DFT results

| compound | symmetry | case | method | remark | isotropic ⁷³Ge hyperfine coupling a [MHz] | axial ⁷³Ge hyperfine coupling b (A∥ = a + 2b) [MHz] |
|---|---|---|---|---|---|---|
| diamond-cubic germanium | - | Mn_{i}, at the measured lattice, charge +2, spin 5/2, about Td symmetry, nucleus: Ge with 4 Ge at 2.45 to 2.52 Å and 1 Mn at 2.58 Å, 2.58 Å from the atom with the most spin, mean of 4 alike | HSE06 | the isotropic part lacks core polarization | 0.58 | 0.49 |
| rutile GeO2 | P42/mnm | Rh on Ge's site, charge 0, spin 1/2, about D2h symmetry, nucleus: Ge with 6 O at 1.88 to 1.91 Å, 3.44 Å from the atom with the most spin, mean of 4 alike | PBEsol on HSE06 geometries | the isotropic part lacks core polarization | 1.05 | -0.03 |
| zinc blende SiGe | - | W_{i}, an ordered alloy, charge +1, spin 1/2, about C3v symmetry, nucleus: Ge with 4 Si at 2.40 Å, 4.92 Å from the atom with the most spin | DD-PBE0 on HSE06 geometries | sensitive to the k-mesh; the isotropic part lacks core polarization | -17.9 | -3.72 |